Computed values

Task: estimate the rigid-ion Morse (force field) result for nickel(II) oxide in R-3m (uniaxial [11-20] strain of +2%).
Answer: energy relative to the unstrained cell 3.185 meV/atom and uniaxial stress, positive in tension 5.475 GPa

Q: What does MACE-MPA-0 (machine-learned potential) give for YCuOS in Pmm2 ((001) plane strained biaxially by +2.4%)?
A: The energy relative to the unstrained cell is 11.12 meV/atom and the mean in-plane stress, positive in tension is 4.307 GPa.

Task: estimate the CHGNet 0.3.0 (machine-learned potential) result for SnGeSi in Imm2 (-1.6% biaxial strain in the (100) plane) (remark: doubtful: it relaxed to a cell whose proportions differ from the given one's by over 8%).
Answer: energy relative to the unstrained cell 1.899 meV/atom and mean in-plane stress, positive in tension -0.689 GPa

Task: estimate the PET-OMAD-S (machine-learned potential) result for CdHgSe2 in P3m1 (uniaxial [1-100] strain of +2.4%).
Answer: energy relative to the unstrained cell 2.014 meV/atom and uniaxial stress, positive in tension 0.968 GPa

Q: What does EAM (force field) give for FeCo3 in Pmm2 ((010) plane strained biaxially by -1%)?
A: The energy relative to the unstrained cell is 2.237 meV/atom and the mean in-plane stress, positive in tension is -3.524 GPa.

Q: What does MACE-MPA-0 (machine-learned potential) give for hexagonal lanthanum oxysulfide (uniaxial [0001] strain of +2.4%)?
A: The energy relative to the unstrained cell is 4.431 meV/atom and the uniaxial stress, positive in tension is 3.004 GPa.

Task: estimate the DFT-PBE result for indium metaphosphate in Cc ((001) plane strained biaxially by -1.5%).
Answer: energy relative to the unstrained cell 2.660 meV/atom and mean in-plane stress, positive in tension -1.750 GPa

Q: What does PET-OMat-S (machine-learned potential) give for RuNiAl4 in I4/mmm (-1% biaxial strain in the (001) plane)?
A: The energy relative to the unstrained cell is 2.780 meV/atom and the mean in-plane stress, positive in tension is -2.748 GPa.

Q: What does PET-OMAD-S (machine-learned potential) give for Ge3Si3N8 in Pm ((001) plane strained biaxially by -0.8%)?
A: The energy relative to the unstrained cell is 1.761 meV/atom and the mean in-plane stress, positive in tension is -3.109 GPa.

Q: What does MACE-MPA-0 (machine-learned potential) give for WMo6C7 in P-6m2 ((11-20) plane strained biaxially by +1.6%)?
A: The energy relative to the unstrained cell is 11.88 meV/atom and the mean in-plane stress, positive in tension is 11.51 GPa.

Q: What does PET-MAD-S 1.6 (machine-learned potential) give for Pt4GeSi3 in Pm (uniaxial [010] strain of -0.5%)?
A: The energy relative to the unstrained cell is 0.178 meV/atom and the uniaxial stress, positive in tension is -0.601 GPa.

Task: estimate the GFN1-xTB (tight binding) result for SnGe in Pmm2 (-3% uniaxial strain along [010], other dimensions held).
Answer: energy relative to the unstrained cell 7.575 meV/atom and uniaxial stress, positive in tension -2.931 GPa

Q: What does PBE+D3(BJ) give for NbWMo2Se8 in Imm2 (+1.5% biaxial strain in the (010) plane, other dimensions held)?
A: The energy relative to the unstrained cell is 5.821 meV/atom and the mean in-plane stress, positive in tension is 3.144 GPa.

Q: What does MEAM (force field) give for MnFe2Ni9 in P-3m1 (uniaxial [11-20] strain of -1.5%)?
A: The energy relative to the unstrained cell is 1.878 meV/atom and the uniaxial stress, positive in tension is -3.647 GPa.

Task: estimate the GFN1-xTB (tight binding) result for Ga4Al2P5As in Cm (+2% biaxial strain in (001), no Poisson relaxation).
Answer: energy relative to the unstrained cell 8.329 meV/atom and mean in-plane stress, positive in tension 2.872 GPa

Task: estimate the PET-MAD-S 1.6 (machine-learned potential) result for MgZnO2 in Pmc21 (+3% [001]/[100] shear strain).
Answer: energy relative to the unstrained cell 1.615 meV/atom and shear stress 1.409 GPa

Task: estimate the DFT-PBEsol result for Ga4NPAs2 in I-4 (+2% biaxial strain in (001), no Poisson relaxation).
Answer: energy relative to the unstrained cell 9.196 meV/atom and mean in-plane stress, positive in tension 3.815 GPa

Q: What does MACE-MPA-0 (machine-learned potential) give for Mn2FeO3 in P2/m ((001) plane strained biaxially by -0.75%)?
A: The energy relative to the unstrained cell is 1.148 meV/atom and the mean in-plane stress, positive in tension is -2.139 GPa.

Task: estimate the DFT-PBEsol result for rutile-type zirconium dioxide ((001) plane strained biaxially by +2.4%).
Answer: energy relative to the unstrained cell 14.30 meV/atom and mean in-plane stress, positive in tension 7.580 GPa

Q: What does r²SCAN+D3(BJ) give for In6TeSe2S3 in Cm (uniaxial [100] strain of -3.6%) (remark: doubtful: it includes the strain energy of another functional's geometry)?
A: The energy relative to the unstrained cell is 6.144 meV/atom.

Q: What does MACE-MPA-0 (machine-learned potential) give for TiCrC2 in R-3m (+1% uniaxial strain along [11-20])?
A: The energy relative to the unstrained cell is 0.987 meV/atom and the uniaxial stress, positive in tension is 3.544 GPa.

Q: What does Tersoff (force field) give for SiO2 in Ima2 (+1% biaxial strain in the (001) plane)?
A: The energy relative to the unstrained cell is 1.484 meV/atom and the mean in-plane stress, positive in tension is 1.266 GPa.

Task: estimate the MACE-MPA-0 (machine-learned potential) result for Pt4GeV in P-6m2 ((0001) plane strained biaxially by +2.4%).
Answer: energy relative to the unstrained cell 17.57 meV/atom and mean in-plane stress, positive in tension 7.428 GPa

Task: estimate the MACE-MPA-0 (machine-learned potential) result for iron triantimonide in Im-3 (uniaxial [111] strain of -2.4%).
Answer: energy relative to the unstrained cell 4.073 meV/atom and uniaxial stress, positive in tension -2.169 GPa